At the transition-state theory on HSE06-D3(BJ)//r2SCAN+rVV10 level, the reaction PhSH → SPh* + H* (by S-H scission, opening one of the surface's Si-O bonds; PhSH = benzenethiol) on model SiOCH: methylated a-SiO₂, 2.8 Si-CH₃ nm⁻², 1.4 OH nm⁻² (1.45 nm² cell, gas at 10 Pa) (remark: r2SCAN+rVV10 missed its lab check on sticking probabilities; one patch of a glass that a learned potential made; the saddle may be that of another motion; the slab may have a lower form; with estimated vibrations) shows a log10 of net reaction events per site per second at 150 °C, disregarding competing reactions of -17.5, a log10 of net reaction events per site per second at 250 °C, disregarding competing reactions of -14.4, a log10 of net reaction events per site per second at 350 °C, disregarding competing reactions of -12.2 and a log10 of net reaction events per site per second at 450 °C, disregarding competing reactions of -10.7.